Calculated properties

Crystal & Space group & Case & Method & Remark & Highest atom-resolved magnetic moment [Bohr magnetons] & Minimum local magnetic moment (negative if antiparallel to the largest) [Bohr magnetons] & sum of local magnetic moments per 70-atom cell [Bohr magnetons] \\
\hline
TaP & I41md & free-standing 2.05 nm diameter [100] nanowire, 70 atoms per repeat, as Ta35P35 & r²SCAN & partly reconstructed from the ideal cut; magnetic here, unlike the bulk, perhaps spuriously; another spin state competes & 0.44 & -0.35 & 0.74 \\